RuCuSn [P4/nmm] by MS-B86bl => DOS within ~0.2 eV of EF 0.742 states/eV per atom
MgPd5 [P-62m], lattice fixed to that of RuPd5 by TM => DOS within ~0.2 eV of EF 1.242 states/eV per atom
Ca2Rh3Sb [R-3m] by LDA => DOS within ~0.2 eV of EF 0.559 states/eV per atom
Cr2PtAu5 [I4/mmm] by r²SCAN+rVV10 => DOS within ~0.2 eV of EF 0.421 states/eV per atom, spin polarization P close to the Fermi level 59.12 %, largest on-site spin moment 3.947 μ_B
Mg3Cu4Al [P4/mmm], lattice fixed to that of Mg3Rh4Al by BLYP => DOS within ~0.2 eV of EF 0.266 states/eV per atom
HfNbBN [R3m] by HSE12 => DOS within ~0.2 eV of EF 0.277 states/eV per atom, Fermi-surface average of vF 7.372 10⁵ m/s
InGaAsSb [R3m] by HSE => DOS within ~0.2 eV of EF 0.044 states/eV per atom
Nb4ZnSnC2 [P-6m2] by HSE => DOS within ~0.2 eV of EF 0.380 states/eV per atom
Ti2HfCN2 [Imm2], on the lattice of Ti2NbCN2 by GGA-PBEsol => DOS within ~0.2 eV of EF 0.341 states/eV per atom, directionally averaged bare plasma frequency 6.456 eV, orientation-averaged ρλ product 8.182 10⁻¹⁶ Ω m²
WMoSi2 [P-6m2] by SCAN => DOS within ~0.2 eV of EF 0.324 states/eV per atom, Fermi-surface average of vF 4.530 10⁵ m/s
HfTe2 [I4/mmm] by r²SCAN+rVV10 => DOS within ~0.2 eV of EF 1.007 states/eV per atom
Au2GeSTe2 [P3m1] by M06-SX => DOS within ~0.2 eV of EF 0.298 states/eV per atom
germanium ditelluride [P-3m1], lattice fixed to that of PtTe2 by HISS => DOS within ~0.2 eV of EF 0.418 states/eV per atom, Fermi-surface average of vF 11.85 10⁵ m/s
Ca3Zn [P-6m2] by r²SCAN => DOS within ~0.2 eV of EF 1.040 states/eV per atom, directionally averaged bare plasma frequency 3.646 eV, free-carrier plasma energy in the ab plane 3.140 eV, c-axis Drude plasma frequency 4.490 eV, orientation-averaged ρλ product 17.39 10⁻¹⁶ Ω m², ρλ perpendicular to the c-axis 21.69 10⁻¹⁶ Ω m²
Nb3Hg [Pm-3n] by r²SCAN => DOS within ~0.2 eV of EF 1.545 states/eV per atom
NbRuCu [P6_3/mmc], lattice fixed to that of NbRuIr by HSE => DOS within ~0.2 eV of EF 0.561 states/eV per atom
ScPt2Zn [I4/mmm], -0.75% [100] uniaxial strain by GGA-PBEsol => DOS within ~0.2 eV of EF 0.288 states/eV per atom, Fermi-surface average of vF 7.443 10⁵ m/s, energy relative to the unstrained structure 0.393 meV per atom, axial stress under uniaxial loading (tensile positive) -1.000 GPa
Ag7Cu [Fmmm] by WC => DOS within ~0.2 eV of EF 0.268 states/eV per atom
SrCaPt2Zn [Imm2] by HSE => DOS within ~0.2 eV of EF 0.363 states/eV per atom
cadmium oxide [Fm-3m], lattice fixed to that of CaO by WC+SOC => DOS within ~0.2 eV of EF 0.276 states/eV per atom, Fermi-surface average of vF 2.233 10⁵ m/s
Zr5In [Cmmm] by r²SCAN (remark: doubtful: the average over energy may be far from the value at the Fermi level itself, and can even change the other way) => DOS within ~0.2 eV of EF 1.106 states/eV per atom
Cu2In3 [P-3m1] by GGA-PBEsol => DOS within ~0.2 eV of EF 0.378 states/eV per atom, elastic stiffness constant C11 100.3 GPa, elastic stiffness constant C12 73.54 GPa, elastic stiffness constant C13 58.49 GPa, elastic stiffness constant C33 103.1 GPa, elastic stiffness constant C44 9.35 GPa
Cu2MoBr6 [R-3], +1.2% equibiaxial strain in (0001) by LDA => DOS within ~0.2 eV of EF 0.504 states/eV per atom, spin polarization P close to the Fermi level 99.77 %, largest on-site spin moment 2.050 μ_B
IrPtCuAl [Pmmm] by LDA (VWN) => DOS within ~0.2 eV of EF 0.414 states/eV per atom, Fermi-surface average of vF 4.138 10⁵ m/s